amorphous In-Ga-Zn-O (In:Ga:Zn = 5:1:3), O atom (bonded to 3 In and 1 Ga; to 2 In and 1 Ga without the defect; 3.03 Å from the defect) at interstitial H (charge -1; as H on metal; nearest metals Zn at 1.7 Å, In at 1.9 Å, Zn at 2.5 Å, Ga at 2.9 Å and In at 3.2 Å) by r²SCAN (remark: such values missed their lab check; a learned potential made the glass; usually not the lowest form at this charge) → ¹⁷O quadrupolar coupling constant C_Q 3.92 MHz, EFG asymmetry parameter η 0.72
m-zirconium oxide, substitutional Mn impurity at the Zr site, charge +2, spin 1/2, about C1 symmetry, nucleus: O with 1 Mn at 2.00 Å and 3 Zr at 2.21 to 2.64 Å, 2.0 Å from the atom with the most spin by HSE (remark: the ground state is unsure; may be spin-contaminated) → integrated p spin density inside the atomic PAW sphere -0.077 electrons
the reaction Mo(CH2CHCH2)Cp(CO)2* + O* → Mo(CH2CCH2)Cp(CO)2* + OH* on Mo(321) precovered with 10.8 O per nm², 1.67 nm² cell by optB88-vdW//rev-vdW-DF2 (remark: the same calculation in rev-vdW-DF2 missed its lab check on clean surfaces' barriers; an adsorbed state may be short-lived; it may split as it lands; the barrier may be far too high, as the path may not begin at the reactant's lowest pose) → activation energy relative to the separately adsorbed reactants 3.24 eV
clean Ir(111), band of the O-H stretch of OH bonded to two Ir (one mode per cell) at the reacting site before the step OH* → O* + H* (earlier: OH is adsorbed alone), cell area 1.0 nm² by rev-vdW-DF2 (remark: such values missed their lab check in r2SCAN+rVV10) → harmonic frequency 3489 cm-1
gaseous ReO3F, name: fluorotrioxorhenium by G0W0@ωB97X-D3(BJ)//ωB97X-D3(BJ) (remark: not checked against measurements) → binding energy of occupied level 7, counted from the highest, with levels of like energy grouped 17.5 eV, binding energy of occupied level 8, counted from the highest, with levels of like energy grouped 18.4 eV, binding energy of occupied level 9, counted from the highest, with levels of like energy grouped 30.2 eV, binding energy of occupied level 10, counted from the highest, with levels of like energy grouped 38.0 eV
tetragonal strontium titanium oxide, substitutional Ag impurity at the Ti site, charge -1, spin 1, about C1 symmetry, nucleus: Ti with 6 O at 1.88 to 2.04 Å, 3.94 Å from the atom with the most spin by DD-PBE0 on HSE06 geometries (remark: some of the distortion may be the host's own) → Voronoi spin population of the atom 0.020 electrons
In-Ga-O in the amorphous phase (In:Ga at. ratio 2:1), O atom (bonded to 4 In; to 4 In and 1 Ga without the defect; 2.60 Å from the defect) at an O vacancy with one H 4.1 Å away (charge -1; as H on metal; the missing O was bonded to 1 In and 2 Ga; the metals nearest to the vacant site are In at 1.6 Å, In at 1.6 Å, In at 2.9 Å, In at 3.2 Å and Ga at 3.5 Å) by LAK on r2SCAN geometries (remark: such values missed their lab check; a learned potential made the glass; metals trap two of the electrons, and in HSE06 such forms are almost never as stable as charge +1) → ¹⁷O quadrupolar coupling constant C_Q 1.89 MHz
single W adatom on Cu(111) with Cr in a quarter of its top layer by transition-state theory on PBEsol (remark: not checked against measurements; functionals disagree on its spin; the added element's arrangement is assumed; the prefactor is assumed, and may be tenfold off) → adatom-surface atom exchange rate per path at 25 °C 3.9e-13 s⁻¹, adatom-surface atom exchange rate per path at 100 °C 3.4e-08 s⁻¹, adatom-surface atom exchange rate per path at 250 °C 0.015 s⁻¹, adatom-surface atom exchange rate per path at 400 °C 20 s⁻¹
gaseous SnF(NH2), name: amidofluorotin by binary-encounter-Bethe (BEB) theory on G0W0 levels//ωB97X-D3(BJ) (remark: not checked against measurements) → electron-impact ionization rate constant (Maxwellian EEDF, T_e = 2 eV) 2.4e-16 m³/s, electron-impact ionization rate constant (Maxwellian EEDF, T_e = 3 eV) 1.9e-15 m³/s, electron-impact ionization rate constant (Maxwellian EEDF, T_e = 5 eV) 1.2e-14 m³/s, electron-impact ionization rate constant (Maxwellian EEDF, T_e = 10 eV) 5.7e-14 m³/s
Mo3Al (Pm-3n), Ti on Mo's site, rich limits set by the pure elements or spontaneous vacancies, ignoring other compounds by PBEsol on r2SCAN geometries (remark: not checked against measurements) → defect formation energy of dissolved Ti, Mo-rich chemical potentials, bulk Ti reference -0.40 eV, defect formation energy of dissolved Ti, Al-rich chemical potentials, bulk Ti reference -0.72 eV
(110) MgF2 surface, ligand transfer F* + SiCl3(CH3) → Cl* + SiFCl2(CH3), which hands Cl to a top Mg atom (originally bonded to 5 F), 1.58 nm² surface cell by r2SCAN+rVV10 (remark: this method missed its lab check on barriers; a more strongly bound state lies off this path) → overall barrier including desorption (largest rise from any state to a later one) 0.84 eV
cassiterite (tin(IV) oxide), In–H complex (In_Sn–H_i), charge +1, spin 1/2, about C1 symmetry, nucleus: Sn with 6 O at 2.04 to 2.09 Å, 4.91 Å from the atom with the most spin by HSE → Voronoi spin population of the atom 0.000 electrons
fivefold site on the (100) surface of ScF3, ligand transfer F* + SiCl(CH3)3 → Cl* + SiF(CH3)3, which hands Cl to a top Sc atom (originally bonded to 5 F), 1.62 nm² surface cell by HSE06-D3(BJ)//r2SCAN+rVV10 (remark: r2SCAN+rVV10 missed its lab check on barriers; a more strongly bound state lies off this path) → overall barrier including desorption (largest rise from any state to a later one) 0.93 eV
nitrided SiO2 on the polar faces of 4H-SiC, O atom (bonded to 3 Si at 1.72 to 1.83 Å; 4.4 Å from the defect's centre; 3.5 Å into the amorphous SiO2 from the interface at the C face (000-1) of 4H-SiC) at an O vacancy (charge +2; 4.3 Å into the amorphous SiO2 from the interface at the C face (000-1) of 4H-SiC) in a stack by PBEsol ΔSCF on HSE06 geometries (remark: atoms' shifts narrowly missed their lab check; one small model of the interface; atoms move off their sites) → O 1s binding energy shift with respect to the same atom without the defect 3.21 eV, ΔE_B^initial(O 1s) vs. the same atom without the defect 3.61 eV, final-state term of ΔE_B(O 1s) relative to the same atom in the defect-free model -0.40 eV
AlN (aluminium nitride), Zn–Zr complex (Zn_Al–Zr_Al), charge +1, spin 1/2, about Cs symmetry, nucleus: Zn with 4 N at 1.96 to 2.18 Å, part of the defect, 2.18 Å from the atom with the most spin by r2SCAN on HSE06 geometries (remark: the isotropic part lacks core polarization) → ⁶⁷Zn isotropic hyperfine interaction A_iso -47.7 MHz, b(⁶⁷Zn) (hyperfine convention A∥ = a + 2b) 9.44 MHz
aqueous cleavage of the Hf-O bond of Hf(OH)3-OAl(OH)2(H2O) (a cluster model of doped or mixed HfO2) by water, hydrolysis in pure water, 3 additional explicit water molecules by ωB97M-V/C-PCM//B3LYP-D4 (remark: this method missed its lab check; the change with temperature is unreliable; the metal has fewer neighbors than in many solids, so may react far more easily than its film; the metal may hold too few waters; ωB97M-V's barriers on metals are below measured ones; forms with a further bridge, which can be much lower, were left out) → common logarithm of the transition-state theory (TST) rate per bond per second in pure water at 80 °C 2.8, common logarithm of the transition-state theory (TST) rate per bond per second in pure water at 160 °C 4.3